- Si(100)-2×1:H, with a single H on every dimer atom, reaction Si-H* + BuPO3H2 → Si-O2P(OH)Bu* + H2 (BuPO3H2 = butylphosphonic acid), 1.18 nm² cell, gas at 10 Pa: transition-state theory on optB88-vdW//r2SCAN+rVV10 (remark: not checked against measurements) log10 of the rate constant of desorption of the gaseous product in s⁻¹ (250 °C) 12.4
- amorphous SiO₂ with 4.1 OH per 100 Å² of surface, reaction [C5H13O2Si]* + Mo(cht)(CO)3 → [C5H13O2Si]Mo(cht)(CO)2* + CO (Mo(cht)(CO)3 = tricarbonyl(cycloheptatriene)molybdenum) at a full inhibitor layer of trimethoxy(propyl)silane (bound by Si(nPr)(OMe)3 + H* → SiC5H13O2* + CH4O; 2.8 per nm²), 1.45 nm² cell, gas at 10 Pa: transition-state theory on optB88-vdW//r2SCAN+rVV10 (remark: not checked against measurements; one patch of a glass that a learned potential made; the slab has a lower form; with estimated vibrations) log10 of the rate constant of desorption of the gaseous product in s⁻¹ (250 °C) 12.8
- amorphous Al2O3 with 7.2 OH per nm², carrying the product of O-H* + WCl5 → O-WCl4* + HCl, reaction WCl4* + H2 → WHCl3* + HCl, 1.11 nm² cell, gas at 10 Pa: transition-state theory on r2SCAN+rVV10 (remark: not checked against measurements; one patch of a glass that a learned potential made; the precursor's own reaction is doubtful; the slab has a lower form) log10 of the rate constant of desorption of the gaseous product in s⁻¹ (250 °C) 11.2, log10 of the reaction probability per collision (250 °C) -12.8
- amorphous HfO₂ with 6.7 OH per 100 Å² of surface, reaction C5H13O3Si* + H2O → C5H14O3Si + OH* at a full inhibitor layer of trimethoxy(propyl)silane (bound by Si(nPr)(OMe)3 + H* → SiC5H13O2* + CH4O; 2.5 per nm²), 1.19 nm² cell, gas at 10 Pa: transition-state theory on r2SCAN+rVV10 (remark: this method missed its lab check on layers' densities and losses; one patch of a glass that a learned potential made) log10 of the rate constant of desorption of the gaseous product in s⁻¹ (250 °C) 12.4, log10 of the reaction probability per collision (250 °C) -5.8
- hydroxylated monoclinic ZrO2(-111), with 4.5 bridging OH per nm², reaction O-H* + HfCpCl3 → O-HfCl3* + CpH (HfCpCl3 = trichloro(cyclopentadienyl)hafnium), 1.33 nm² cell, gas at 10 Pa: transition-state theory on ωB97M-V//r2SCAN+rVV10 (remark: not checked against measurements) log10 of the rate constant of desorption of the gaseous product in s⁻¹ (250 °C) 12.4
- Si0.5Ge0.5(100)-(2×1), with one Cl on each dimer atom, reaction Cl* + SiHCl3 → H* + SiCl4, 1.22 nm² cell, gas at 10 Pa: transition-state theory on ωB97M-V//r2SCAN+rVV10 (remark: not checked against measurements; one random arrangement of the alloy) log10 of the rate constant of desorption of the gaseous product in s⁻¹ (250 °C) 13.0